We ran r2SCAN+rVV10 on the reaction O-SiH(NMe2)2* + OH → O-SiH(NMe2)(OH)* + NMe2 (ligand's substitution by a radical; following O-H* + SiH(NMe2)3 → O-SiH(NMe2)2* + HNMe2; the grafted Si is bonded to one O of the surface) on α-cristobalite SiO2(101) surface with 4.9 single silanol groups/nm² (in-plane supercell area of 1.63 nm²) and found that its highest occupied level of the slab (after the step, with any gaseous product gone, relative to vacuum) is -6.15 eV, its lowest unoccupied level of the slab (after the step, with any gaseous product gone, relative to vacuum) is -1.13 eV and its change in the cell's outward dipole (after the step, with any gaseous product gone, from the surface before the step) is -0.10 e Å.